Simulation summary

| formula | space group | functional | remark | result |
|---|---|---|---|---|
| Nb2Mn3Si | R-3m | PBEsol+SOC | - | D(E) averaged from about 0.2 eV below to about 0.2 eV above E_F 0.975 states/eV per atom; maximum site-projected spin moment 1.148 μ_B; largest magnitude of the atomic orbital moment μ_L 0.002 μ_B |
| cubic Y3InN | Pm-3m | r2SCAN meta-GGA | - | bulk resistivity at room temperature 24.9 μΩ·cm |
| CdMg4S4Se | I-4m2 | r2SCAN meta-GGA | without LO-TO splitting | maximum zone-center phonon frequency (no LO-TO splitting) 401 cm^-1 |
| cubic ZrCuGa | F-43m | r2SCAN meta-GGA | - | D(E) averaged from about 0.2 eV below to about 0.2 eV above E_F 0.070 states/eV per atom |